With PBEsol, we obtain for a (1 1 0)-oriented L10 FePt surface (t_film = 5.7 Å) a vacuum work function of 5.11 eV.
With PBE, we obtain for a (11-20)-oriented Zr₂CSe surface (space group R-3m, no. 166) (t_film = 6.9 Å) a vacuum work function of 3.42 eV.
Calculations on a sheet of 3R-NbS2 (space group R3m) (1 layer) with rev-vdW-DF2 yield a vacuum work function of 6.26 eV.
With PBEsol, we obtain for a (0 1 0)-oriented PdNiGe₂ surface (space group P2₁/m, no. 11) (t_film = 3.5 Å) a vacuum work function of 4.65 eV.
With LDA, we obtain for a (11-20)-oriented SrPtAs surface (space group P6₃/mmc, no. 194) (t_film = 10.7 Å) a vacuum work function of 3.98 eV.
Calculations on a (1 1 0)-oriented marcasite RuP₂ surface (t_film = 7.7 Å) with r2SCAN+rVV10 yield a vacuum work function of 4.93 eV.
With PBEsol, we obtain for a (1 1 0)-oriented zinc-blende GaBi surface (t_film = 6.7 Å) a vacuum work function of 4.27 eV.
Calculations on a (11-20) film of ordered TaAs₀.₅P₀.₅ (~10 Å thick, outermost As replaced by Bi) with r2SCAN+SOC yield a vacuum work function of 4.12 eV.
With r2SCAN, we obtain for a (10-10)-oriented hexagonal ReB₂ surface (space group P6₃/mmc, no. 194) (t_film = 5.0 Å) a vacuum work function of 4.59 eV.
With revPBE, we obtain for a sheet of TaSTe (space group R3m, no. 160) (number of layers: 3) (remark: doubtful) a vacuum work function of 4.69 eV.
With PBE, we obtain for a (1 1 0)-oriented TaRuCoAl surface (space group P4mm, no. 99) (t_film = 8.8 Å) a vacuum work function of 4.57 eV.
Calculations on the (100) surface of CaN2 (space group I4/mmm) (3.5 Å film) with LDA yield a vacuum work function of 3.19 eV.